DFT results

| formula | space group | method | result |
|---|---|---|---|
| cubic Mg₁₅ZnO₁₆ | #229 | r2SCAN+rVV10 | cell volume per atom 9.3 Å³ per atom |
| trigonal Be₃TeSe₂ | #156 | r2SCAN+rVV10 | cell volume per atom 18.8 Å³ per atom |
| Pt4Si | I41/amd | r2SCAN | formation energy -0.47 eV atom⁻¹ |
| trigonal GaGeH₃CO₃ | #163 | r2SCAN+D4 | cell volume per atom 11.8 Å³ per atom |
| CdTeI6 | R-3 | r2SCAN+rVV10 | cell volume per atom 38.4 Å³ per atom |
| tetragonal Ce₇Ni₂O₁₆ | #141 | r2SCAN+U | formation energy -3.31 eV atom⁻¹ |
| cubic Fe₃Pt(210) surface | #223 | r2SCAN | surface formation energy 2.22 J m-2 |
| rhombohedral Pb₃CdRu₄O₁₄ | #166 | r2SCAN | cell volume per atom 12.3 Å³ per atom |